Task: estimate the r2SCAN result for orthorhombic Y₂Pd₂Ge₃ (space group No. 63).
Answer: resistivity times mean free path along worst axis 39.8 ×10⁻¹⁶ Ω m²

Q: What does r2SCAN give for CsCl-type ScRu?
A: The absorption of a small sphere in water (400 to 700 nm) is 15 μm²/μm³ and the absorption of a small sphere in water (700 to 1350 nm) is 10 μm²/μm³.

Task: estimate the r2SCAN result for hexagonal TaRu₃ (space group No. 194).
Answer: permittivity at 633 nm (ε1) -2.4 and permittivity at 633 nm (ε2) 38

Task: estimate the r2SCAN result for monoclinic ZrTi₂Se₄ (space group No. 12).
Answer: resistivity times mean free path along worst axis 122 ×10⁻¹⁶ Ω m² and spin polarisation of current 46 %